{"compound": "trigonal Sn₂SiGe₃", "space_group": "#156", "method": "PET-MAD-S 1.6 (machine-learned potential)", "Hill shear modulus [GPa]": 29.72, "modulus of elasticity (Hill average) [GPa]": 75.99, "C11 [GPa]": 98.68, "C12 [GPa]": 39.18, "C13 [GPa]": 31.56, "C33 [GPa]": 112.8}
{"compound": "monoclinic BiAs₃S₆", "space_group": "#11", "method": "PET-MAD-S 1.6+D3(BJ) (machine-learned potential)", "Hill shear modulus [GPa]": 11.99, "modulus of elasticity (Hill average) [GPa]": 30.82, "νH": 0.285}
{"compound": "triclinic CaAuF₅", "space_group": "#2", "method": "SevenNet-l3i5 (machine-learned potential)", "Hill shear modulus [GPa]": 11.29, "modulus of elasticity (Hill average) [GPa]": 27.97, "νH": 0.239, "longitudinal wave velocity of the polycrystalline aggregate [km/s]": 2.765, "isotropic aggregate VS [km/s]": 1.619, "ΘD (elastic) [K]": 202.8}
{"compound": "Mn4Rh4Bi3Sb", "space_group": "P-43m", "method": "SevenNet-l3i5 (machine-learned potential)", "Hill shear modulus [GPa]": 27.86, "modulus of elasticity (Hill average) [GPa]": 75.32, "highest phonon frequency at q = 0 for the cell used in the calculation [cm-1]": 200.2, "mixing energy relative to MnRhSb and MnRhBi in the F4̄3m structure [meV/atom]": 1.309, "νH": 0.352, "longitudinal wave velocity of the polycrystalline aggregate [km/s]": 3.572}
{"compound": "Fr2KIBr2", "space_group": "C2/m", "method": "PET-MAD-S 1.6 (machine-learned potential)", "Hill shear modulus [GPa]": 5.08, "modulus of elasticity (Hill average) [GPa]": 12.93, "highest phonon frequency at q = 0 for the cell used in the calculation [cm-1]": 115.7, "mixing energy relative to Fr₂KI₃ and Fr₂KBr₃ in the P3̄m1 structure [meV/atom]": 6.235, "νH": 0.271, "longitudinal wave velocity of the polycrystalline aggregate [km/s]": 1.927}
{"compound": "ZrNbN2", "space_group": "P-6", "method": "PET-MAD-S 1.6 (machine-learned potential)", "Hill shear modulus [GPa]": 150.2, "modulus of elasticity (Hill average) [GPa]": 374.8, "C11 [GPa]": 428.0, "C12 [GPa]": 178.9, "C13 [GPa]": 121.3, "C33 [GPa]": 527.9}
{"compound": "orthorhombic CdHgSTe", "space_group": "#25", "method": "Stillinger-Weber (force field)", "Hill shear modulus [GPa]": 20.84, "modulus of elasticity (Hill average) [GPa]": 54.73, "νH": 0.313, "longitudinal wave velocity of the polycrystalline aggregate [km/s]": 3.366, "isotropic aggregate VS [km/s]": 1.755, "ΘD (elastic) [K]": 190.3}
{"compound": "rhombohedral LuFClI", "space_group": "#160", "method": "SevenNet-l3i5+D3(BJ) (machine-learned potential)", "Hill shear modulus [GPa]": 10.92, "modulus of elasticity (Hill average) [GPa]": 28.86, "C11 [GPa]": 88.28, "C12 [GPa]": 52.04, "C13 [GPa]": 3.15, "C33 [GPa]": 23.29}
{"compound": "tetragonal MgMnO₂", "space_group": "#123", "method": "PET-OMat-S (machine-learned potential)", "remark": "not the ground state", "Hill shear modulus [GPa]": 77.03, "modulus of elasticity (Hill average) [GPa]": 195.8, "highest phonon frequency at q = 0 for the cell used in the calculation [cm-1]": 539.6, "νH": 0.271, "longitudinal wave velocity of the polycrystalline aggregate [km/s]": 7.539, "isotropic aggregate VS [km/s]": 4.224}
{"compound": "trigonal Ga₉NAs₈", "space_group": "#157", "method": "GFN1-xTB (tight binding)", "Hill shear modulus [GPa]": 30.12, "modulus of elasticity (Hill average) [GPa]": 77.26, "C11 [GPa]": 103.9, "C12 [GPa]": 40.67, "C13 [GPa]": 33.04, "C33 [GPa]": 112.2}
{"compound": "NbAl7", "space_group": "P2/m", "method": "PET-OMAD-S (machine-learned potential)", "Hill shear modulus [GPa]": 49.84, "modulus of elasticity (Hill average) [GPa]": 128.1, "νH": 0.285, "longitudinal wave velocity of the polycrystalline aggregate [km/s]": 6.767, "isotropic aggregate VS [km/s]": 3.709, "ΘD (elastic) [K]": 487.1}
{"compound": "rhombohedral CuSnAsTe", "space_group": "#160", "method": "PET-OMAD-S (machine-learned potential)", "Hill shear modulus [GPa]": 19.06, "modulus of elasticity (Hill average) [GPa]": 51.30, "C11 [GPa]": 84.51, "C12 [GPa]": 46.99, "C13 [GPa]": 35.12, "C33 [GPa]": 96.41}
{"compound": "Na3AsSe4", "space_group": "I-43m", "method": "PET-OMAD-S+D3(BJ) (machine-learned potential)", "Hill shear modulus [GPa]": 12.70, "modulus of elasticity (Hill average) [GPa]": 32.87, "C11 [GPa]": 50.12, "C12 [GPa]": 14.94, "C44 [GPa]": 10.18, "νH": 0.295}
{"compound": "CdPbTeO6", "space_group": "P312", "method": "DFT-PBEsol", "Hill shear modulus [GPa]": 38.35, "modulus of elasticity (Hill average) [GPa]": 103.0, "C11 [GPa]": 220.9, "C12 [GPa]": 128.1, "C13 [GPa]": 64.09}
{"compound": "orthorhombic Fr₄AuBr₃", "space_group": "#65", "method": "PET-MAD-S 1.6 (machine-learned potential)", "Hill shear modulus [GPa]": 2.62, "modulus of elasticity (Hill average) [GPa]": 7.33, "νH": 0.397, "longitudinal wave velocity of the polycrystalline aggregate [km/s]": 1.655, "isotropic aggregate VS [km/s]": 0.685, "ΘD (elastic) [K]": 62.93}
{"compound": "monoclinic Co₂FeCu₇", "space_group": "#6", "method": "EAM (force field)", "Hill shear modulus [GPa]": 49.74, "modulus of elasticity (Hill average) [GPa]": 133.1, "highest phonon frequency at q = 0 for the cell used in the calculation [cm-1]": 289.2, "νH": 0.338, "longitudinal wave velocity of the polycrystalline aggregate [km/s]": 4.806, "isotropic aggregate VS [km/s]": 2.379}
{"compound": "chalcopyrite BeSnP₂", "method": "DFT-PBEsol", "Hill shear modulus [GPa]": 51.32, "modulus of elasticity (Hill average) [GPa]": 126.3, "C11 [GPa]": 127.0, "C12 [GPa]": 54.85, "C13 [GPa]": 52.95}
{"compound": "monoclinic TaNb₃P₂N₂", "space_group": "#8", "method": "PET-OMAD-S (machine-learned potential)", "Hill shear modulus [GPa]": 105.1, "modulus of elasticity (Hill average) [GPa]": 271.4, "highest phonon frequency at q = 0 for the cell used in the calculation [cm-1]": 544.1, "mixing energy relative to TaNb₃P₄ and TaNb₃N₄ in the Cm structure [meV/atom]": 227.5, "νH": 0.291, "longitudinal wave velocity of the polycrystalline aggregate [km/s]": 6.441}
{"compound": "monoclinic RbK₂NaCl₄", "space_group": "#10", "method": "PET-MAD-S 1.6 (machine-learned potential)", "Hill shear modulus [GPa]": 11.70, "modulus of elasticity (Hill average) [GPa]": 29.34, "νH": 0.253, "longitudinal wave velocity of the polycrystalline aggregate [km/s]": 3.957, "isotropic aggregate VS [km/s]": 2.274, "ΘD (elastic) [K]": 241.7}
{"compound": "rhombohedral GaAl₂B₂Sb₅", "space_group": "#160", "method": "PET-MAD-S 1.6 (machine-learned potential)", "Hill shear modulus [GPa]": 38.69, "modulus of elasticity (Hill average) [GPa]": 96.42, "C11 [GPa]": 114.0, "C12 [GPa]": 34.09, "C13 [GPa]": 32.41, "C33 [GPa]": 147.0}
{"compound": "trigonal TiWNbC₃", "space_group": "#156", "method": "SevenNet-l3i5 (machine-learned potential)", "Hill shear modulus [GPa]": 137.6, "modulus of elasticity (Hill average) [GPa]": 358.2, "C11 [GPa]": 492.1, "C12 [GPa]": 198.2, "C13 [GPa]": 232.2, "C33 [GPa]": 404.4}
{"compound": "monoclinic Mg₄CoNiO₆", "space_group": "#12", "method": "rigid-ion Morse (force field)", "Hill shear modulus [GPa]": 102.0, "modulus of elasticity (Hill average) [GPa]": 255.2, "highest phonon frequency at q = 0 for the cell used in the calculation [cm-1]": 704.4, "mixing energy relative to Mg₂NiO₃ and Mg₂CoO₃ in the P3̄m1 structure [meV/atom]": 0.225, "νH": 0.251, "longitudinal wave velocity of the polycrystalline aggregate [km/s]": 8.218}
{"compound": "monoclinic In₂Ti₂O₇", "space_group": "#12", "method": "DFT-PBEsol", "Hill shear modulus [GPa]": 43.07, "modulus of elasticity (Hill average) [GPa]": 116.8, "νH": 0.356, "longitudinal wave velocity of the polycrystalline aggregate [km/s]": 6.312, "isotropic aggregate VS [km/s]": 2.985, "ΘD (elastic) [K]": 418.3}
{"compound": "tetragonal Ca₄SrO₅", "space_group": "#87", "method": "rigid-ion Morse (force field)", "Hill shear modulus [GPa]": 59.28, "modulus of elasticity (Hill average) [GPa]": 150.3, "C11 [GPa]": 220.3, "C12 [GPa]": 63.51, "C13 [GPa]": 41.36, "C33 [GPa]": 239.1}
{"compound": "monoclinic CsAgSn₂O₃", "space_group": "#5", "method": "MACE-MPA-0 (machine-learned potential)", "Hill shear modulus [GPa]": 7.77, "modulus of elasticity (Hill average) [GPa]": 19.85, "νH": 0.278, "longitudinal wave velocity of the polycrystalline aggregate [km/s]": 2.266, "isotropic aggregate VS [km/s]": 1.256, "ΘD (elastic) [K]": 141.8}
{"compound": "monoclinic SrCa₃Sn₂O₈", "space_group": "#6", "method": "rigid-ion Morse (force field)", "Hill shear modulus [GPa]": 60.67, "modulus of elasticity (Hill average) [GPa]": 156.1, "highest phonon frequency at q = 0 for the cell used in the calculation [cm-1]": 713.4, "mixing energy relative to Ca₂SnO₄ and Sr₂SnO₄ in the Pbam structure [meV/atom]": 6.720, "νH": 0.287, "longitudinal wave velocity of the polycrystalline aggregate [km/s]": 6.377}
{"compound": "orthorhombic VWIrAu", "space_group": "#47", "method": "PET-OMat-S (machine-learned potential)", "Hill shear modulus [GPa]": 128.7, "modulus of elasticity (Hill average) [GPa]": 329.3, "νH": 0.279, "longitudinal wave velocity of the polycrystalline aggregate [km/s]": 4.949, "isotropic aggregate VS [km/s]": 2.739, "ΘD (elastic) [K]": 367.6}
{"compound": "cubic Cs₃NaTe", "space_group": "#221", "method": "DFT-PBEsol", "Hill shear modulus [GPa]": 3.08, "modulus of elasticity (Hill average) [GPa]": 7.97, "C11 [GPa]": 17.09, "C12 [GPa]": 1.06, "C44 [GPa]": 1.41}
{"compound": "orthorhombic V₃Mo", "space_group": "#71", "method": "PET-OMAD-S (machine-learned potential)", "Hill shear modulus [GPa]": 32.05, "modulus of elasticity (Hill average) [GPa]": 90.92, "νH": 0.418, "longitudinal wave velocity of the polycrystalline aggregate [km/s]": 5.465, "isotropic aggregate VS [km/s]": 2.048, "ΘD (elastic) [K]": 290.5}
{"compound": "Ca3MgO", "space_group": "Pm-3m", "method": "SevenNet-l3i5 (machine-learned potential)", "Hill shear modulus [GPa]": 20.19, "modulus of elasticity (Hill average) [GPa]": 49.73, "C11 [GPa]": 48.82, "C12 [GPa]": 21.97, "C44 [GPa]": 26.53, "νH": 0.232}
{"compound": "trigonal RbKZn₂P₂", "space_group": "#164", "method": "PET-OMat-S (machine-learned potential)", "Hill shear modulus [GPa]": 24.24, "modulus of elasticity (Hill average) [GPa]": 59.38, "C11 [GPa]": 106.4, "C12 [GPa]": 31.33, "C13 [GPa]": 9.44, "C33 [GPa]": 45.95}
{"compound": "rhombohedral Zr₂NbMoC₃", "space_group": "#160", "method": "SevenNet-l3i5 (machine-learned potential)", "Hill shear modulus [GPa]": 81.38, "modulus of elasticity (Hill average) [GPa]": 213.8, "C11 [GPa]": 335.2, "C12 [GPa]": 154.3, "C13 [GPa]": 121.5, "C33 [GPa]": 274.6}